* anti-aligned ZrSe$_2$ bilayer in the AbC AcB registry, 4 GPa out-of-plane compression, bottom-to-top site notation, anions capitalized: HSE06 on r2SCAN+rVV10 geometries (remark: not checked against measurements) electrostatic potential offset Δφ of the upper layer relative to the lower (averaged over atomic positions) 54.4 mV